Within rev-vdW-DF2, an ordered monolayer of the phosphonic acid C11H25O4P (R-PO(OH)2 → RPO3H* + ½ H2, R = 11-hydroxyundecyl) on bare Ta(110) (5.21 molecules per nm², 2 per cell) (remark: this kind of calculation missed its lab check; such changes were mostly too negative) is found to have a change in work function on coating of -1.87 eV.
Cl-doped CdTe (F-43m, 9.0×10²⁰ cm⁻³, 6.25% of Te sites substituted) (periodically repeated neutral impurity, at the pure host's r2SCAN+rVV10 lattice constants, SOC not included) was studied in TASK on r²SCAN geometries (remark: not checked against measurements), where its Fermi level above the conduction band edge (undoped host with as many electrons in rigid bands) equals 1.025 eV and its density of states at the Fermi level (undoped host with as many electrons in rigid bands) equals 5.3e+21 per eV per cm³.
Within r²SCAN+rVV10, the reaction Si-C + HCl → Si-Cl + H-C of one molecule with one Si-C bond in silicon oxycarbide (amorphous, 9 at% C, 0 at% H, model formula Si₄₂C₁₀O₆₄) (single typical site, bond length 1.89 Å, target Si coordination: 2 O and 2 C, leaving C coordination: 4 Si, angles to the bond at C: 84°, 103°, 112°) (remark: this method missed its lab check on reaction energies; the glass is a bond-switching model; other bonds change too) is found to have a reaction energy (from the free gas and the empty glass, negative if favourable) of 1.91 eV.
The etch step (*O)2SiF2 + HF(g) + H2O(g) → (*O)SiF3 + *OH + H2O(g) (HF breaking the Si-O back bond, with H2O as the proton's relay; once the site has reacted with 1 HF) on hydroxylated α-quartz SiO₂(10-10) with 7.6 vicinal silanols nm⁻² (computational cell spanning 1.31 nm² in the surface plane) was studied in HSE06-D3(BJ)//r²SCAN+rVV10 with a ωB97M-V cluster correction (remark: r2SCAN+rVV10 missed its lab check on barriers; a lower path may exist), where its activation barrier (from the adsorbed state) equals 1.21 eV, its transition-state energy (relative to the separated reactants) equals 0.02 eV and its reverse barrier (from the adsorbed products) equals 0.27 eV.
Within r²SCAN, an O atom (bonded to 1 In and 2 Ga; 3.41 Å from the defect) at an O vacancy holding one H (charge +1; as H on metal; the missing O was bonded to 2 In and 1 Ga; nearest metals Ga at 1.9 Å, In at 2.7 Å, Ga at 3.0 Å, Ga at 3.2 Å and In at 3.2 Å) in amorphous ternary oxide containing indium and gallium in a mole ratio of 1 to 2 (remark: not checked against measurements; a learned potential made the glass; without the cell's charged background, about 0.2 eV higher per unit of positive charge; with the core hole its sign may differ) is found to have an initial-state O 1s binding-energy shift (relative to its element's mean in the defect-free film) of -0.12 eV and an initial-state O 1s binding-energy shift (relative to the same atom without the defect) of -0.01 eV.
The copper-nitrogen pair (CuZn–NO) in zinc oxide (ZnO) (charge +3, spin 1/2, about Cs symmetry, nucleus: O with 4 Zn at 1.90 to 2.02 Å, 3.02 Å from the atom with the most spin, mean of 2 alike) was studied in PBEsol on HSE06 geometries (remark: may be spin-contaminated), where its isotropic ¹⁷O hyperfine coupling a equals -0.92 MHz, its axial ¹⁷O hyperfine coupling b (A∥ = a + 2b) equals -0.92 MHz, its quadrupole coupling eQVzz/h of ¹⁷O equals -1.64 MHz and its net spin on the atom (in its Voronoi cell) equals 0.005 electrons.
the reaction Ir(cod)(Cp)* → Ir(cyclo[CCHCHCHCH])(cod)* + H* on Ir(111) precovered with 5.6 CO per nm² (1.61 nm² cell, cod: 1,5-cyclooctadiene) was studied in harmonic transition-state theory on optB88-vdW//rev-vdW-DF2 (remark: the same calculation in rev-vdW-DF2 missed its lab check on clean surfaces' barriers; the barrier may be too low, as DFT didn't follow the whole path; any barrier to entering the layer is left out; may be too fast, as any rise to the separated fragments isn't counted), where its log10 of the reaction probability per collision from the gas (300 °C, if the layer doesn't block it) equals 0.0.
The reaction In(tfac)2* + F* + Htfac(g) → In(tfac)3* + HF(g) (tfac = trifluoroacetylacetonate) at a top In atom (originally bonded to 3 O and 3 F) on F-terminated bixbyite In₂O₃(111) (3.4 F nm⁻²) (simulation cell with a 1.78 nm² cross-section parallel to the surface) was studied in HSE06-D3(BJ)//r²SCAN+rVV10 (remark: not checked against measurements; a state may be metastable), where its reaction energy of the ligand's uptake equals 1.63 eV.
Within r²SCAN+rVV10, Al/W co-substituted Pca2₁ Hf₀.₅Zr₀.₅O₂ (Al on 12.5% of cation sites, W on 6.25% of cation sites) (σ = 0, one Hf₁₃Zr₁₃Al₄W₂O₆₄ SQS supercell, coherent polarization reversal with polar/spacer layer exchange) (remark: not checked against measurements; another path to the same state is lower) is found to have a switching barrier of 14.8 meV per formula unit.
Within r²SCAN, diffusion of the interstitial F along the Σ9 (221)[1-10] symmetric tilt grain boundary in CsCl-type RuAl (remark: not checked against measurements) is found to have a migration barrier (along [1-10]) of 2.20 eV, a migration barrier (along [11-4]) of 2.33 eV, a migration barrier in the easiest direction minus the bulk's of 2.08 eV and a migration barrier in the easiest direction minus the bulk's, plus the segregation energy of -0.58 eV.
Within r²SCAN+rVV10, the reaction C-C + HBr → C-Br + H-C of one molecule with one C-C bond in hydrogenated amorphous carbon (a-C:H) with 36% H (modelled as C96H54) (at one 1.57 Å bond picked as typical, with the attacked C bonded to 1 H and 3 C, and the leaving C to 4 C at angles of 98°, 104° and 121° to the bond) (remark: not checked against measurements; the glass is a bond-switching model) is found to have an energy of the molecule beside the bond before it reacts (relative to the free gas and the empty glass) of 1.38 eV.
Within r²SCAN, an O atom (bonded to 4 Zn; 3.19 Å from the defect) at interstitial H (charge +1; as a hydroxyl; nearest metals Zn at 2.3 Å, Zn at 2.4 Å, Zn at 2.8 Å, Zn at 2.8 Å and Zn at 2.8 Å) in amorphous ternary oxide containing indium and zinc in a mole ratio of 1 to 5 (remark: such values missed their lab check; a learned potential made the glass) is found to have a quadrupole coupling C_Q of ¹⁷O of 2.19 MHz and a field-gradient asymmetry η of 0.70.
Within ωB97M-V//r²SCAN+rVV10, the reaction AsHC(CH3)3* → AsH* + H* + CH2C(CH3)2(g) (β-hydride elimination; the group's β H atom goes to a surface Sb atom that is three or more bonds from its site) at two bonded surface atoms (Ga-AsHC(CH3)3 and Sb-H) on otherwise clean GaSb(110) surface (cell cross-section 1.58 nm² parallel to the surface) (remark: not checked against measurements) is found to have a reaction energy (to the separated products) of 2.39 eV.
Within PBEsol ΔSCF on r²SCAN+rVV10 geometries, an N atom (bonded to 2 C and Ti, and to Zr of the surface; N-C 1.47 Å, N-Ti 2.05 Å, N-surface Zr 2.38 Å) of intact adsorbed Ti(NMe2)4 on hydroxylated (-111) face of monoclinic-phase ZrO₂ bearing 4.5 bridging OH groups per square nanometer (adsorbed at a surface density of 0.75 × 10¹⁴ per cm²) (remark: its lab check passed, but had no case like this; a bond of the surface opens) is found to have a core-level N 1s binding energy (from the vacuum level of the adsorbate-free surface, calibrated to one measured line) of 402.70 eV.
An In atom (bonded to 5 O and 1 H; to 6 O without the defect; 2.03 Å from the defect) at an O vacancy holding one H (charge +1; as H on metal; the missing O was bonded to 2 In and 2 Zn; nearest metals Zn at 1.8 Å, In at 2.2 Å, In at 2.2 Å, Zn at 2.9 Å and Zn at 3.5 Å) in amorphous 5:1:3 indium-gallium-zinc oxide was studied in LAK on r²SCAN geometries (remark: such values missed their lab check, which had only other elements; a learned potential made the glass), where its quadrupole coupling C_Q of ¹¹⁵In equals 104 MHz.
Within rev-vdW-DF2, SiH₂CH₃ on iPr-amd-precovered Ni/Si-terminated NiSi(111) (1.3 iPr-amd/nm²) (1.54 nm² cell, iPr-amd: N,N'-diisopropylacetamidinate) (remark: this method missed its lab check on clean surfaces) is found to have a formation energy (against CH4(g), SiH4(g) and H2(g)) of -0.57 eV.
the reaction IrF6* → IrF5* + F* on Si-terminated IrSi(011) (axes b < a < c) precovered with 7.6 CH3 per nm² (1.57 nm² of surface per periodic cell) was studied in harmonic transition-state theory on optB88-vdW//rev-vdW-DF2 (remark: the same calculation in rev-vdW-DF2 missed its lab check on clean surfaces' barriers; the layer rearranges into a higher form than its reference, and a lower one may exist; may be too fast, as any rise to the separated fragments isn't counted), where its log10 of the forward rate constant in s⁻¹ (200 °C) equals 9.9, its log10 of the forward rate constant in s⁻¹ (300 °C) equals 10.3 and its log10 of the forward rate constant in s⁻¹ (400 °C) equals 10.6.
Within HSE06//r²SCAN+rVV10, the reaction H(g) → H(surface) on H/ML-MoS₂ at 2.9 H per nm² (simulation cell with a 1.40 nm² cross-section parallel to the surface) (remark: not checked against measurements; a rebuilt layer, which a real surface needn't reach) is found to have a mean reaction energy (from zero up to this coverage) of -1.18 eV.
perovskite BaTiO₃:In,F (1 In_Ti + 1 F_O per 8 f.u.) (most favorable arrangement found, cell and ions relaxed, space group P1, referred to pseudo-cubic axes a ≤ b ≤ c) was studied in DFT-LDA (remark: not checked against measurements), where its lattice constant a equals 3.964 Å, its lattice constant b equals 3.983 Å, its lattice constant c equals 4.002 Å, its volume per formula unit equals 63.19 Å³, its mean bond angle at the anions that join octahedra equals 173.8 degrees and its largest deviation of a cell angle from 90° equals 0.1 degrees.
the aqueous cleavage of the Si-N bond of SiF3-NHSiF3 (a cluster model of silicon nitride) by H3PO4 (3 further explicit waters, etchant at 1 mol/L, associative path) was studied in ωB97M-V/SMD//B3LYP-D4 (remark: this method missed its lab check; ωB97M-V's Si-N barriers are far below those from measured etch rates), where its Gibbs energy barrier at 25 °C (largest rise from the reactants or any minimum reached first) equals 43.5 kJ/mol and its log10 of the Eyring rate per bond in s⁻¹ (25 °C, 1 mol/L of etchant) equals 5.2.
P42/nmc tetragonal Hf₀.₅Zr₀.₅O₂, Ga on 12.5% of cation sites, compensating O vacancies on 3.12% of O sites (polar-phase (001) in-plane lattice, ε_∥ = 0%, this phase in its lowest-energy epitaxial orientation, single quasirandom Hf₁₄Zr₁₄Ga₄O₆₂ supercell) was studied in HSE06 on r²SCAN+rVV10 geometries (remark: not checked against measurements; the tetragonal cell is distorted, and is tetragonal only on average), where its highest filled level relative to the polar Pca21 film's (aligned at the anions) equals -0.06 eV and its lowest empty level relative to the polar Pca21 film's (aligned at the anions) equals -0.10 eV.
A C atom (bonded to 3 H and C) of intact adsorbed EtOH on bare zinc-blende ZnS(110) (adsorbed at a surface density of 0.82 × 10¹⁴ per cm²) was studied in r²SCAN ΔSCF on r²SCAN+rVV10 geometries (remark: its lab check passed, but had no case like this), where its core-level C 1s binding energy (from the vacuum level of the adsorbate-free surface, calibrated to one measured line) equals 290.65 eV.
Within r²SCAN+rVV10, centrosymmetric orthorhombic Hf₀.₅Zr₀.₅O₂ (Pbcn) (polar-phase (101) in-plane lattice, ε_∥ = +3%, this phase in its lowest-energy epitaxial orientation, single quasirandom Hf₁₆Zr₁₆O₆₄ supercell) is found to have a volume per cation site of 36.50 Å³ and a mean in-plane stress (positive if tensile) of -0.9 GPa.
isolated Pb atom on defective free-standing ML 1T-ZrS₂ (one V_S, upper S sublayer) was studied in rev-vdW-DF2 on r²SCAN+rVV10 geometries (remark: not checked against measurements), where its barrier to pass through the sheet from where it lands (from above) equals 3.58 eV and its barrier to pass through the sheet from where it lands (from below) equals 2.82 eV.
Within RPBE on r²SCAN geometries, vacancy-assisted tin migration in cubic ruthenium silicide (RuSi) (space group Pm-3m, No. 221) (substitutional on the Si site, paired with V_Si) (remark: not checked against measurements; activation energies built on it missed their lab check) is found to have a migration barrier (in all three dimensions) of 2.34 eV and a top of the highest hop in which the guest moves (above the lowest guest-vacancy pair) of 2.34 eV.
Within r²SCAN ΔSCF on r²SCAN+rVV10 geometries, a C atom (bonded to 2 O and C) of intact adsorbed CF3COOH on fluorinated (-111) face of monoclinic-phase HfO₂ carrying 18.3 fluorine atoms per square nanometer (adsorbed at a surface density of 0.76 × 10¹⁴ per cm²) (remark: its lab check passed, but had no case like this; the surface is metastable, as it has a lower form; a bond of the surface opens; less sure, as electrons probably drifted into a level that the hole pulls down) is found to have a core-level C 1s binding energy (from the vacuum level of the adsorbate-free surface, calibrated to one measured line) of 296.72 eV.
The hydrogen-oxygen pair (Hᵢ–Oᵢ) in cubic Y₂O₃ (charge 0, spin 1/2, about C1 symmetry, nucleus: Y with 7 O at 2.25 to 2.47 Å, 2.47 Å from the atom with the most spin) was studied in HSE (remark: this charge is never the stable one; the isotropic part lacks core polarization), where its principal ⁸⁹Y hyperfine value (smallest in size) equals 0.34 MHz, its principal ⁸⁹Y hyperfine value (middle in size) equals 0.40 MHz and its principal ⁸⁹Y hyperfine value (largest in size) equals -4.15 MHz.
the gas-phase ligand exchange Pt(CH2CHCH2)2 + SiH3N(CH3)2 → Pt(CH2CHCH2)(N(CH3)2) + SiH3CH2CHCH2 was studied in ωB97M-V//ωB97X-D3(BJ) (remark: not checked against measurements), where its reaction enthalpy at 298 K equals 101.7 kJ/mol, its Gibbs energy of reaction at 100 °C and 1 bar equals 92.7 kJ/mol, its Gibbs energy of reaction at 200 °C and 1 bar equals 90.8 kJ/mol, its Gibbs energy of reaction at 300 °C and 1 bar equals 89.1 kJ/mol and its Gibbs energy of reaction at 400 °C and 1 bar equals 87.4 kJ/mol.
An I atom (bonded to Ti of the surface) of the adsorbed product of the step SiH2I2 → SiH2I* + I* on TiN(100) (clean surface) (adsorbed at a surface density of 0.86 × 10¹⁴ per cm²) was studied in r²SCAN ΔSCF on r²SCAN+rVV10 geometries (remark: its lab check passed, but had no case like this; the program warned about the relaxation's electronic state; the product may have lower forms), where its core-level I 3d5/2 binding energy (from the Fermi level, calibrated to one measured line) equals 619.01 eV.
Within optB88-vdW//rev-vdW-DF2, the reaction COOH* → CO* + OH* on Al-terminated NiAl(100) (remark: the same calculation in rev-vdW-DF2 missed its lab check) is found to have an activation barrier from the adsorbed reactant of 0.60 eV.
Bi on Ge's site next to P on Ge's site in diamond-cubic Ge (space group Fd-3m) (at the measured lattice, charge +1, spin 1/2, about Cs symmetry, nucleus: Ge with 3 Ge at 2.42 to 2.44 Å and 1 Bi at 2.70 Å, 4.52 Å from the atom with the most spin, mean of 2 alike) was studied in DD-PBE0 on HSE06 geometries (remark: this charge is never the stable one; the isotropic part lacks core polarization), where its isotropic ⁷³Ge hyperfine coupling a equals -15.8 MHz and its axial ⁷³Ge hyperfine coupling b (A∥ = a + 2b) equals -3.83 MHz.
Within r²SCAN, P in place of Mo at the CSL interface of tetragonal MoSi₂(110) with β-Si₃N₄(0001) (solute at its lowest-energy site, one per 0.53 nm², with Si₃N₄ strained 3.1% and 2.8% to fit a 3:1 surface-cell match at 29.9° rotation) (remark: an idealized interface, with no sites tried inside the Si3N4) is found to have a shortest P-Si distance from the solute of 2.26 Å, a shortest P-N distance from the solute of 2.99 Å, a shortest P-Mo distance from the solute of 3.05 Å, a Bader charge of the P solute of -1.39 e, a Hirshfeld magnetic moment of the P solute of 0.00 μB and a Voronoi volume of the P solute of 16.1 Å³.